First-principles data

[r2SCAN+U] O6 Pd1 Ti2 [P4₂/mnm, tetragonal]: energy of formation = -2.36 eV per atom
[r2SCAN+rVV10] Co4 Nd1 Sn6 [I4̄2m, tetragonal]: shear modulus = 54 GPa, Young's modulus = 140 GPa
[r2SCAN] MoCrAl2B2 [Amm2]: elongation of the equilibrium shape = 1.03, flatness of the equilibrium shape = 1.26, share of the equilibrium shape on its main form of face = 43 %, mean surface energy of the equilibrium shape = 2.222 J/m², formation energy of a 5 nm particle = -0.182 eV per atom, sphericity of the equilibrium shape = 0.92
[r2SCAN+rVV10] Cu4 P8 Si1 [I4₁/a, tetragonal]: elongation of the equilibrium shape = 1, flatness of the equilibrium shape = 1.04, share of the equilibrium shape on its main form of face = 29 %, mean surface energy of the equilibrium shape = 1.04 J/m², formation energy of a 5 nm particle = -0.051 eV per atom, sphericity of the equilibrium shape = 0.957
[r2SCAN] Be2 Ta3 [P4/mbm, tetragonal]: elongation of the equilibrium shape = 1.01, flatness of the equilibrium shape = 1, share of the equilibrium shape on its main form of face = 22 %, mean surface energy of the equilibrium shape = 3.00 J/m², formation energy of a 5 nm particle = 0.122 eV per atom, sphericity of the equilibrium shape = 0.97
[r2SCAN] Ag4 Pt7 [R3̄m, rhombohedral]: shear modulus = 57 GPa, Young's modulus = 157 GPa
[r2SCAN+rVV10] (100) In3 Mn1 Rh4 surface [P4/mmm, tetragonal]: surface energy = 1.85 J/m²
[r2SCANh] Bi15 Ga1 O40 Zr8 [P1, triclinic]: net moment = 0.00 μB per atom
[r2SCAN] La3Pt4In7 [C2/m], (100) surface: surface energy = 1.00 J/m²
[HSE06] Ca4As2S [I-42d]: calculated least direct gap = 2.35 eV, calculated band gap with spin-orbit coupling = 2.27 eV, density = 3.28 g/cm³, energy above competing phases = 21 meV/atom
[the study of doping limits (r2SCAN+rVV10, against HSE06's band edges)] O10 Sn3 Ti2 [Cmm2, orthorhombic]: n-type doping limit below the conduction-band bottom = -0.22 eV, p-type doping limit above the valence-band top = 1.33 eV
[r2SCAN+rVV10] CdSnBr4 [C2/m]: volume = 31.4 Å³ per atom
[r2SCAN] TbCo2Ni3 [Cmmm]: bulk modulus = 154 GPa
[r2SCAN] Al2 Ir1 Li1 [Fm3̄m, cubic]: bulk modulus = 148 GPa
[r2SCAN] Bi14 Mo5 O36 [C2, monoclinic]: energy of formation = -1.67 eV per atom
[the study of a defect (r2SCAN+rVV10, along one configuration coordinate)] beta-V₂O₅ [P2₁/m, monoclinic], substitutional Mn on the vanadium site: width of the defect's emission band at half its height, at 300 K = 0.53 eV, defect's Huang-Rhys factor = 5.3